First-principles data

GaZr2 (10-10) surface [P6_3/mmc], 12.5 Å slab by r2SCAN → mean NN distance 2.810 Å, separation of the film's two opposite outermost atomic planes 11.18 Å, shortest interatomic distance d_min 2.710 Å
AlCuSeTe (010) surface [Cc], 8.2 Å slab by HSE06 → mean NN distance 2.439 Å, separation of the film's two opposite outermost atomic planes 7.021 Å, shortest interatomic distance d_min 2.389 Å
Cu2MoNi (110) surface [P4mm], 7.3 Å slab by r2SCAN → mean NN distance 2.459 Å, separation of the film's two opposite outermost atomic planes 5.425 Å, shortest interatomic distance d_min 2.414 Å
GeInSbTe4 [R3m], freestanding sheet, 1-layer by r2SCAN+rVV10 → mean NN distance 2.944 Å, thickness between the outermost atoms 10.57 Å, lattice parameter a 4.245 Å